Calculated properties

crystal & symmetry & theory & result \\
\hline
BiRhTe & P2_13, cubic & HSE06 hybrid DFT & computed lowest direct bandgap 0.63 eV \\
Ga4TiO8 & C2/m & r2SCANh & computed lowest direct bandgap 3.98 eV; computed Eg^SOC 3.97 eV; density 5.25 g/cm^3; energy relative to competing phases 5 meV per atom \\